{"formula": "tetragonal Al1 Zn1 Zr2", "sg": "I4/mmm", "xc": "r2SCAN", "E_f [eV per atom]": -0.38}
{"formula": "trigonal ordered LaGaI₀.₅Br₀.₅", "sg": "P3m1", "xc": "r2SCAN+rVV10", "E_f [eV per atom]": -1.41}
{"formula": "rhombohedral La2 Si1 Te1", "sg": "R-3m", "xc": "r2SCAN+rVV10", "E_f [eV per atom]": -1.36}
{"formula": "orthorhombic In1 Ni5", "sg": "Cmmm", "xc": "r2SCAN", "E_f [eV per atom]": 0.00}
{"formula": "monoclinic Np1 O8 P2 Rb1", "sg": "C2/m", "xc": "r2SCAN+U", "E_f [eV per atom]": -2.72}
{"formula": "cubic Ga1 Rh1 Zn3", "sg": "P2₁3", "xc": "r2SCAN", "E_f [eV per atom]": -0.32}
{"formula": "trigonal Ba3 O9 Pa1 Ti2", "sg": "P-3m1", "xc": "r2SCAN", "E_f [eV per atom]": -3.46}
{"formula": "Sr2AuIn6", "sg": "P-3m1", "xc": "r2SCAN", "E_f [eV per atom]": -0.47}